r2SCAN with semicore states run on a-InGaZnO₄ (cooling rate 270 K/ps), O atom (bonded to 3 In at 2.06 to 2.17 Å), defect-free, quenched sample 5 (remark: such values missed their lab check; a learned potential made the glass) finished: quadrupole coupling C_Q of ¹⁷O = 6.15 MHz